{"compound": "tetragonal Al2In2PAs3", "space_group": "No. 115", "method": "rev-vdW-DF2", "atomic volume [Å³/atom]": 25.7}
{"compound": "cubic Mg3GeO", "space_group": "No. 221", "method": "SevenNet-0 (machine-learned potential)", "Voigt–Reuss–Hill shear modulus [GPa]": 53.21, "Young's modulus E in the Hill approximation [GPa]": 128.8, "elastic tensor component C11 [GPa]": 156.2, "elastic tensor component C12 [GPa]": 32.86, "elastic tensor component C44 [GPa]": 48.22, "ν_VRH": 0.210}
{"compound": "orthorhombic In3Pd3Pt3ScZr2", "space_group": "No. 44", "method": "GGA-PBEsol", "remark": "doubtful: the cell and its end members may not have kept one structure", "excess enthalpy over a mechanical mixture of F-43m ScPtPdIn and F-43m ZrPtPdIn [meV/atom]": 0.042}
{"compound": "trigonal Pb3Ge2Si", "space_group": "No. 156", "method": "GGA-PBEsol", "elastic tensor component C33 [GPa]": 80.29, "elastic tensor component C44 [GPa]": 19.24, "ν_VRH": 0.287, "v_L (polycrystal) [km s⁻¹]": 3.183, "transverse elastic wave velocity in the polycrystal [km s⁻¹]": 1.740, "elastic Debye temperature θ_D [K]": 184.0}
{"compound": "YV2Ge2", "space_group": "I4/mmm", "method": "rSCAN", "formation energy per atom [eV atom⁻¹]": -0.63}
{"compound": "ZrTiZn2Si4", "space_group": "P4mm", "method": "HSE", "atomic volume [Å³/atom]": 15.0}
{"compound": "AlGa3Se2S2", "space_group": "Pm", "method": "SCAN+rVV10", "atomic volume [Å³/atom]": 23.2}
{"compound": "monoclinic Si2Ge3C", "space_group": "No. 8", "method": "HSE", "atomic volume [Å³/atom]": 17.4}
{"compound": "YRu2Ga2C", "space_group": "P4/mmm", "method": "r²SCAN", "mean density of states in a window of roughly ±0.2 eV centred on E_F [states/eV per atom]": 0.475, "intraband plasma frequency ω_p (isotropic average) [eV]": 4.141, "bare in-plane plasma frequency ω_p,ab [eV]": 4.058, "c-axis Drude plasma frequency [eV]": 4.301, "mean ρ_0 × λ over crystal directions [10⁻¹⁶ Ω m²]": 13.19, "resistivity–mean free path product in the basal plane [10⁻¹⁶ Ω m²]": 13.38}
{"compound": "tetragonal Sr4AsBiO", "space_group": "No. 107", "system": "with the lattice vectors of Sr4PBiO", "method": "HISS", "theoretical smallest valence-to-conduction band gap at the same k-point [eV]": 1.980}
{"compound": "triclinic PtS2Cl6", "space_group": "No. 2", "method": "r2SCAN+D3(BJ)", "lowest optical phonon frequency at Γ (imaginary shown as negative) [cm⁻¹]": 60.63}
{"compound": "rhombohedral Al4Ga3N7", "space_group": "No. 160", "method": "GGA-PBEsol", "remark": "without LO-TO splitting", "highest Γ-point phonon frequency [cm⁻¹]": 830}
{"compound": "orthorhombic AgPtCa6", "space_group": "No. 38", "method": "AM05", "mean density of states in a window of roughly ±0.2 eV centred on E_F [states/eV per atom]": 0.782}
{"compound": "tetragonal ZrK2Br5I", "space_group": "No. 107", "method": "TASK", "remark": "doubtful", "orientationally averaged effective hole mass (harmonic average) [m_e]": 1.429}
{"compound": "Zr2VTa", "space_group": "R-3m", "method": "GGA-PBEsol", "remark": "not the ground state", "mean density of states in a window of roughly ±0.4 eV centred on E_F [states/eV per atom]": 1.623, "Voigt–Reuss–Hill shear modulus [GPa]": 24.51, "Young's modulus E in the Hill approximation [GPa]": 68.97, "elastic tensor component C11 [GPa]": 155.1, "elastic tensor component C12 [GPa]": 106.7, "elastic tensor component C13 [GPa]": 106.1}
{"compound": "BSi2As", "space_group": "I-42d", "method": "r²SCAN", "lowest optical phonon frequency at Γ (imaginary shown as negative) [cm⁻¹]": 158.9}
{"compound": "orthorhombic Be4Na4AsP3", "space_group": "No. 44", "method": "PET-MAD-S 1.6 (machine-learned potential)", "formation energy per atom [eV atom⁻¹]": -0.57}
{"compound": "MgZnO2", "space_group": "P-4m2", "system": "at 1.5 GPa", "method": "PET-OMAD-S (machine-learned potential)", "atomic volume [Å³/atom]": 11.7}
{"compound": "tetragonal Pt2YCa", "space_group": "No. 123", "system": "+1.5% [001] uniaxial strain", "method": "PET-OMat-S (machine-learned potential)", "lowest optical phonon frequency at Γ (imaginary shown as negative) [cm⁻¹]": 66.59}
{"compound": "Cu2CdHfSe2Te2", "space_group": "Fmm2", "system": "+0.5% biaxial strain in the (001) plane", "method": "LDA", "atomic volume [Å³/atom]": 25.4}
{"compound": "KNaSrSn", "space_group": "F-43m", "system": "on the lattice of KNaCaSn", "method": "GGA-PBEsol", "theoretical electronic band gap [eV]": 0.90}
{"compound": "hexagonal Sb2Te", "system": "ε_biax = +1.5% in the (10-10) plane", "method": "r2SCAN+D3(BJ)", "atomic volume [Å³/atom]": 32.3}
{"compound": "NbMoPd", "space_group": "P4/nmm", "system": "+2% biaxial strain in the (001) plane", "method": "r²SCAN", "remark": "without LO-TO splitting", "highest Γ-point phonon frequency [cm⁻¹]": 258}
{"compound": "trigonal Hf2NaN3", "space_group": "No. 164", "system": "ε_biax = +1% in the (0001) plane", "method": "BLYP", "atomic volume [Å³/atom]": 13.4}